We ran r²SCAN+rVV10 with HSE06 band edges on a Mg interstitial in wurtzite CdSe [P63mc, No. 186] (μ_i = μ_i(pure element) for every species) (remark: a lower state may be missing; not checked against measurements) and found that its formation energy (E_F = E_g/2) is -1.00 eV and its favored charge state for the Fermi level at the gap center is 2 e. When an Au interstitial in 2H-MoS2 [P63/mmc, No. 194] (μ_i = μ_i(pure element) for every species) is calculated with rev-vdW-DF2 with HSE06 band edges (remark: a lower state may be missing; not checked against measurements), the formation energy (E_F = E_g/2) is 2.64 eV and the favored charge state for the Fermi level at the gap center is 1 e. We ran rev-vdW-DF2 with HSE06 band edges on a Be substitutional on Mg in MgO (μ_i = μ_i(pure element) for every species) (remark: not checked against measurements) and found that its formation energy (E_F = E_g/2) is 1.53 eV and its favored charge state for the Fermi level at the gap center is 0.00 e. We ran HSE06 hybrid DFT on Ir on Si's site in 4H-SiC [P63mc] (on the 2b site with 4 C neighbours at a mean 1.89 Å, with the pure elements as reservoirs) (remark: a hybrid suits this metal reservoir poorly; not checked against measurements) and found that its formation energy (E_F = E_g/2) is 4.56 eV, its favored charge state for the Fermi level at the gap center is 1 e, its energy of formation for net charge +1 with the electron chemical potential at the VBM is 2.99 eV, its energy of formation for net charge 0 with the electron chemical potential at the VBM is 4.76 eV, its energy of formation for net charge -1 with the electron chemical potential at the VBM is 7.08 eV and its energy of formation for net charge -2 with the electron chemical potential at the VBM is 9.85 eV. When a Na interstitial in GeSi3 [P-4m2, No. 115] (ordered compound, μ_i set to the pure elements) is calculated with HSE06 hybrid DFT (remark: a lower state may be missing; not checked against measurements), the formation energy (E_F = E_g/2) is 1.44 eV, the favored charge state for the Fermi level at the gap center is 1 e and the energy of formation for net charge +1 with the electron chemical potential at the VBM is 0.98 eV. We ran r²SCAN with HSE06 band edges on a C substitutional on In in c-In2O3 (substitutional on Wyckoff site 24d with 6 oxygen atoms around it at a mean 2.19 Å, each species in equilibrium with its pure element) (remark: not checked against measurements) and found that its formation energy (E_F = E_g/2) is 2.68 eV and its favored charge state for the Fermi level at the gap center is 1 e. We ran HSE06 hybrid DFT on Ru on Ge's site in diamond-cubic Ge [Fd-3m] (with the pure elements as reservoirs) (remark: an unsure finite-size correction; a hybrid suits this metal reservoir poorly; not checked against measurements) and found that its formation energy (E_F = E_g/2) is 1.14 eV, its favored charge state for the Fermi level at the gap center is 0.00 e, its energy of formation for net charge 0 with the electron chemical potential at the VBM is 1.14 eV and its energy of formation for net charge -1 with the electron chemical potential at the VBM is 1.71 eV. When a Mg interstitial in In4AsP3 [P-43m, No. 215] (ordered compound, μ_i set to the pure elements) is calculated with rev-vdW-DF2 with HSE06 band edges (remark: a lower state may be missing; not checked against measurements), the formation energy (E_F = E_g/2) is 0.10 eV and the favored charge state for the Fermi level at the gap center is 2 e. We ran HSE06 hybrid DFT on a Cl substitutional on Se in monoclinic As2Se3 (Wyckoff site 4e with 2 As neighbors at an average distance of 2.41 Å, chemical potentials set to those of the pure elements) (remark: not checked against measurements) and found that its formation energy (E_F = E_g/2) is 0.20 eV, its favored charge state for the Fermi level at the gap center is 1 e, its energy of formation for net charge +1 with the electron chemical potential at the VBM is -0.83 eV, its energy of formation for net charge 0 with the electron chemical potential at the VBM is 0.25 eV and its energy of formation for net charge -1 with the electron chemical potential at the VBM is 1.91 eV. We ran rev-vdW-DF2 with HSE06 band edges on Ge on Te's site in trigonal Te [P3121] (with the pure elements as reservoirs) (remark: an unsure finite-size correction; not checked against measurements) and found that its formation energy (E_F = E_g/2) is 0.47 eV and its favored charge state for the Fermi level at the gap center is -2 e. When a H interstitial in bromellite (BeO) (μ_i = μ_i(pure element) for every species) is calculated with r²SCAN with HSE06 band edges (remark: not checked against measurements), the formation energy (E_F = E_g/2) is 2.79 eV and the favored charge state for the Fermi level at the gap center is 1 e. When In on Al's site in alpha-AlF3 [R-3c] (with the pure elements as reservoirs) is calculated with rev-vdW-DF2 with HSE06 band edges (remark: not converged with the cell's size; not checked against measurements), the formation energy (E_F = E_g/2) is 4.97 eV and the favored charge state for the Fermi level at the gap center is 0.00 e. When an Al interstitial in cubic TiSrO3 (μ_i = μ_i(pure element) for every species) is calculated with r²SCAN with HSE06 band edges (remark: a lower state may be missing; not checked against measurements), the formation energy (E_F = E_g/2) is -1.27 eV and the favored charge state for the Fermi level at the gap center is 3 e. When an As interstitial in polar orthorhombic ZrO2 (μ_i = μ_i(pure element) for every species) is calculated with r²SCAN with HSE06 band edges (remark: a lower state may be missing; not checked against measurements), the formation energy (E_F = E_g/2) is 5.69 eV and the favored charge state for the Fermi level at the gap center is 3 e. We ran r²SCAN with HSE06 band edges on a Sb substitutional on Al in Al7GaN8 [Cm, No. 8] (ordered alloy, Wyckoff 4b, NN: 4 N, d_avg = 1.89 Å, Δμ_i = 0 vs. pure elements) (remark: an unsure finite-size correction; not checked against measurements) and found that its formation energy (E_F = E_g/2) is 6.27 eV and its favored charge state for the Fermi level at the gap center is 2 e. We ran r²SCAN with HSE06 band edges on a Cu interstitial in B-Nb2O5 [C2/c, No. 15] (μ_i = μ_i(pure element) for every species) (remark: a lower state may be missing; not checked against measurements) and found that its formation energy (E_F = E_g/2) is -0.50 eV and its favored charge state for the Fermi level at the gap center is 2 e. When interstitial Al in β-Si3N4 [P63/m] (with the pure elements as reservoirs) is calculated with r²SCAN with HSE06 band edges (remark: a lower state may be missing; not checked against measurements), the formation energy (E_F = E_g/2) is 4.28 eV and the favored charge state for the Fermi level at the gap center is 1 e. We ran rev-vdW-DF2 with HSE06 band edges on La on Sb's site in rhombohedral Sb2Te3 [R-3m] (with the pure elements as reservoirs) (remark: an unsure finite-size correction; not checked against measurements) and found that its formation energy (E_F = E_g/2) is -3.06 eV and its favored charge state for the Fermi level at the gap center is 0.00 e. We ran HSE06 hybrid DFT on a Na interstitial in ceria (CeO2) (μ_i = μ_i(pure element) for every species) (remark: a lower state may be missing; not checked against measurements) and found that its formation energy (E_F = E_g/2) is -0.33 eV, its favored charge state for the Fermi level at the gap center is 1 e and its energy of formation for net charge +1 with the electron chemical potential at the VBM is -2.14 eV. When a W interstitial in β-Ga2O3 [C2/m, No. 12] (μ_i = μ_i(pure element) for every species) is calculated with r²SCAN with HSE06 band edges (remark: a lower state may be missing; an unsure finite-size correction; not checked against measurements), the formation energy (E_F = E_g/2) is 1.67 eV and the favored charge state for the Fermi level at the gap center is 5 e. When an As substitutional on B in cubic BN (μ_i = μ_i(pure element) for every species) is calculated with r²SCAN with HSE06 band edges (remark: an unsure finite-size correction; not checked against measurements), the formation energy (E_F = E_g/2) is 9.85 eV and the favored charge state for the Fermi level at the gap center is 2 e. We ran rev-vdW-DF2 with HSE06 band edges on Sn on Te's site in α-As2Te3 [C2/m] (on the 4i site with 3 As neighbours at a mean 2.80 Å, with the pure elements as reservoirs) (remark: not checked against measurements) and found that its formation energy (E_F = E_g/2) is 0.96 eV and its favored charge state for the Fermi level at the gap center is -1 e. When an As substitutional on Bi in rhombohedral Bi2Te3 [R-3m, No. 166] (μ_i = μ_i(pure element) for every species) is calculated with HSE06 hybrid DFT (remark: not checked against measurements), the formation energy (E_F = E_g/2) is 0.83 eV, the favored charge state for the Fermi level at the gap center is 0.00 e and the energy of formation for net charge 0 with the electron chemical potential at the VBM is 0.83 eV. We ran rev-vdW-DF2 with HSE06 band edges on a Sb substitutional on Te in α-GeTe (μ_i = μ_i(pure element) for every species) (remark: not checked against measurements) and found that its formation energy (E_F = E_g/2) is 0.35 eV and its favored charge state for the Fermi level at the gap center is -1 e.